* gaseous TiCl3(OH)⁻, doublet, anion of: trichloro(hydroxo)titanium: ωB97X-D3(BJ) max. bond angle Cl-Ti-O 118 deg
* gaseous TiCl3(OEt)⁻, doublet, anion of: trichloro(ethoxo)titanium: ωB97X-D3(BJ) max. bond angle Cl-Ti-O 118 deg